Simulation summary

## gas-phase reaction PtI3 → PtI2 + I
PBE0-D3(BJ) results
Pt-I distance to the leaving ligand in the reactant: 2.492 Å
total Wiberg-Mayer bond order to the leaving ligand: 0.75
relaxed force constant of the bond that breaks: 202 N/m
Bader charge on the leaving ligand in the reactant: -0.07 e
electronic dissociation energy to unrelaxed fragments: 240 kJ/mol